Simulation summary

When Re2SSeTe2 (space group R3m) is calculated with DFT-HSE06 (remark: doubtful: it includes the strain energy of another functional's geometry), the formation energy is 0.01 eV/atom.
When BaMg2P2O8 (space group P-3) is calculated with DFT-r2SCAN, the electron effective mass is 0.53 m_e.
When TaNb<sub>2</sub>MoC<sub>4</sub> (space group Pmm2, no. 25) is calculated with DFT-PBEsol, the elastic Debye temperature is 699.5 K.
When WVNb<sub>2</sub> (space group Fm-3m, no. 225) is calculated with RPA@PBEsol (remark: doubtful: it includes the strain energy of another functional's geometry), the formation energy is -0.01 eV/atom.
When tetragonal CHN (at 6 GPa) is calculated with r2SCAN+D3(BJ), the theoretical smallest direct gap is 5.943 eV.
We ran DFT (LDA) on CaLu2Ru (space group P4/mmm) and found that its theoretical band gap is 0.00 eV.
We ran DFT-r2SCAN on GaPd<sub>4</sub> (space group Cmmm, no. 65) (same cell size and shape as Pd<sub>4</sub>Si) and found that its lowest optical phonon at the zone centre (negative if imaginary) is 115.0 cm⁻¹.
We ran optB88-vdW on Zn2GeSiBiSb3 (space group P1) and found that its density of states within about 0.2 eV of the Fermi level is 0.026 states/eV per atom.